Computed values

With r2SCAN+rVV10, we obtain for UAsN (I4/mmm) a magnetization M of 0.00 μB per atom.
With PBE, we obtain for NaSnAs (P63mc) a formation enthalpy of -0.33 eV atom⁻¹.
With r2SCAN+rVV10, we obtain for FeZrCl6 (P-31c) a mass density of 3.05 g cm⁻³, an energy above the lowest-energy combination of other phases of -11 meV/atom and a crystal binding energy relative to isolated atoms of 4.14 eV atom⁻¹.
With HSE06, we obtain for BiSb (R3m) a calculated band-gap energy of 0.05 eV.
Calculations on Th2(CN2)N2 (P-1) with r2SCAN+rVV10 yield a formation enthalpy of -1.47 eV atom⁻¹.
With r2SCAN, we obtain for Ba8PdTe5O24 (R3m) a formation enthalpy of -2.04 eV atom⁻¹.
With PBE, we obtain for BaB2O3F2 (P21) a mean atomic volume of 11.3 Å³/atom.
Calculations on ZnMnCl4 (Fdd2) with r2SCAN+U yield a max. atomic moment of 4.48 μ_B, a magnetic polarization J of 0.00 T and an energy change from FM to the most stable non-FM ordering of -14 meV per magnetic atom.
With rev-vdW-DF2, we obtain for lutetium oxybromide (P4/nmm) a magnetization M of 0.00 μB per atom.
Calculations on NbVO5 (P4/nmm) with HSE06 yield a calculated direct gap Eg^dir of 3.08 eV.
With r2SCAN+rVV10, we obtain for CsFe2Te3 (Cmcm) a max. atomic moment of 3.21 μ_B, a magnetic polarization J of 0.00 T and an energy change from FM to the most stable non-FM ordering of -325 meV per magnetic atom.
With r2SCAN, we obtain for MgCdSn (P63mc) a mean atomic volume of 24.6 Å³/atom.